Simulation summary

(101̄1) Ag₄In surface in R3̄m, 10.3 Å film by r2SCAN+D3(BJ) (remark: doubtful: it includes the strain energy of another functional's geometry) => surface formation energy 0.96 J m-2
Mg₄Au₆InHg in P2/m by r²SCAN => mean bond length at the Au site for 14-fold coordination 3.068 Å
BaAg₂SiSe₂Te₂ in Fmm2 by r²SCAN => effective mass of electrons 0.18 m_e
MgCu₄Bi in F4̄3m by LDA => electronic density of states near the Fermi level (within about 0.4 eV) 0.305 states/eV per atom
Ti₅CuSb₂ in C2/c by OFR2 => electronic density of states near the Fermi level (within about 0.4 eV) 1.138 states/eV per atom
Pt8Cu3Ag in P-4m2 by HSEsol+SOC => calculated VBM–CBM gap 0.00 eV
MoRh2Cu in I4/mmm, neutral Cu-on-Rh antisite, 32-atom cell by r²SCAN => electronic density of states near the Fermi level (within about 0.4 eV) 0.577 states/eV per atom
In₃Ga₂AlN₆ in P2, C substituting for N (C_N) (next to 2 Ga and 2 In), 1 in 12 by r²SCAN => unit cell dimension a 4.754 Å, unit-cell parameter b 4.729 Å, lattice parameter c 7.486 Å, average bond length at the dopant site (4 nearest neighbors) 2.082 Å, atomic volume change ΔΩ/Ω_0 0.854 %
(010) PbSnSSe surface in Cm, 12.6 Å film by PBEsol => calculated VBM–CBM gap 1.13 eV
(100) Zr₂AgAl surface in I4/mmm, 4.3 Å film by r²SCAN => surface formation energy 1.66 J m-2
MnIn₂SnO₆ in R3̄, neutral In-site vacancy (V_In), 30-atom cell, from the pure elements by HSE06 (remark: not the ground state; doubtful: it includes the strain energy of another functional's geometry) => defect formation energy 5.03 eV
BaLu₂O₄ in Fd3̄m by PBEsol => formation energy from the elements -3.32 eV atom⁻¹
Hf3Zr2SSe9 in P3m1 by DD-r2SCANH => calculated maximum gap around the Fermi energy 1.127 eV, calculated energy gap between occupied and unoccupied states 1.127 eV
ScAl5N6 in P31m, (10-10) surface, 14.3 Å film by r2SCAN+D3(BJ) => E_vac − E_VBM 6.09 eV
wurtzite-stannite Cu₂CdSiS₄, Hg substituting for Cd (Hg_Cd), 1 in 4 by HSE06 => calculated maximum gap around the Fermi energy 2.091 eV, calculated energy gap between occupied and unoccupied states 2.091 eV [measured: undoped Cu2CdSiS4 (orthorhombic, Pmn21): band gap = 2.45 eV]
(001) MnP-type nickel monosilicide surface in Pnma, 5.5 Å film by HSE06 => electronic density of states near the Fermi level (within about 0.2 eV) 0.377 states/eV per atom
(001) rock-salt cerium monoxide surface, 14.8 Å film by HSE03 => WF 2.15 eV
(101) V₅S₄ surface in I4/m, 11.8 Å film by HSE06 => electronic density of states near the Fermi level (within about 0.2 eV) 0.346 states/eV per atom
Ga₂Al₃As₃Sb₂ in Imm2, neutral antisite Al on the Ga sublattice (Al_Ga) (next to 4 As), 30-atom cell by r²SCAN => average outward breathing displacement of the defect's nearest neighbours -0.003 Å, displacement d_max of the most displaced host atom 0.005 Å
Mg₅In₄Al in P4/mmm by HSE06 => electronic density of states near the Fermi level (within about 0.2 eV) 0.329 states/eV per atom
alpha-Ta5Si3 in I4/mcm, Fe substituting for Ta (site 3 of 3), 10% Fe by r²SCAN => electronic density of states near the Fermi level (within about 0.4 eV) 0.366 states/eV per atom, spin polarization ratio near the Fermi energy 0.00 %, total spin moment m_s of the cell 3.285 Bohr magnetons, max. atomic spin moment m_s 2.967 Bohr magnetons
(112̄0) Co₂PdNi surface in P6̄m2, 7.7 Å film by vdW-DF2 (remark: doubtful: it includes the strain energy of another functional's geometry) => surface formation energy 1.36 J m-2
Cd3HgS2Te2 in P3m1 by r²SCAN => cell volume per atom 30.2 Å³/atom
(111) Fr₂TaCl₆ surface in Fm3̄m, 18.0 Å film by BLYP => WF 2.96 eV